Computed values

## Ru(CH2CHCHCH2)(CO)3 adsorbed on Ru(0001) precovered with 7.5 NH per nm², 1.59 nm² cell
rev-vdW-DF2 results
remark: this method missed its lab check on clean surfaces; a ligand is bound by another atom than usual; the layer has a lower arrangement that the search missed; it binds differently on the clean surface
change in adsorption energy from the clean surface (positive if weaker): 1.41 eV

## Mo(CH2CHCH2)Cp(CO)2 adsorbed on Mo(110) precovered with 4.6 O per nm², surface cell area 1.75 nm²
RPBE//rev-vdW-DF2 results
remark: the same calculation in rev-vdW-DF2 missed its lab check on clean surfaces; it may split as it lands
change in adsorption energy from the clean surface (positive if weaker): 0.58 eV